Simulation summary

Formula; System; Theory; Remark; ΔEr (free gas + empty glass → reacted glass + free gaseous byproduct, < 0 if favorable) [eV]
amorphous SiO2 network averaging 1/6 OH group per Si atom (model stoichiometry Si36O75H6); reaction Si-OH + H2O → Si-OH + H2O of one molecule with one Si-OH bond, at one typical 1.6 Å bond of the attacked SiO4 unit, leaving O attached to 1 H and 1 Si, its other bond at 126° to this one; PBE0-D3(BJ) on r2SCAN+rVV10 geometries; "the same calculation in r2SCAN+rVV10 missed its lab check on reaction energies; the glass is a bond-switching model; an exchange, so it measures only a rearrangement of the glass"; -0.01